Simulation summary

Q: What does BEEF-vdW give for BaSr3O3 in Imm2 (+0.5% biaxial strain parallel to (001))?
A: The theoretical electronic band gap is 0.38 eV.

Task: estimate the r2SCAN meta-GGA result for ordered AlP0.75As0.25 in R3m.
Answer: formation enthalpy -0.71 eV atom⁻¹

Q: What does PBE0 give for TlPbIBr2 in Cmc21 (in the unit cell of CsPbIBr2)?
A: The theoretical electronic band gap is 4.06 eV.

Task: estimate the SCAN result for K2ZrPoO6 in Fm-3m.
Answer: me* 0.33 m₀

Q: What does r²SCAN+rVV10 give for C4H12Si in Pnma?
A: The theoretical electronic band gap is 6.21 eV.

Task: estimate the r²SCAN+D4 result for Zn3P2O8 in P-1 (-2.25% strain along [010], no Poisson relaxation).
Answer: theoretical electronic band gap 4.09 eV

Task: estimate the r²SCAN+SOC result for ScPt6Ag in P4/mmm.
Answer: DOS within ~0.2 eV of EF 0.928 states/eV per atom

Task: estimate the r2SCAN meta-GGA result for MgNiGaO4 in Imma.
Answer: theoretical electronic band gap 0.00 eV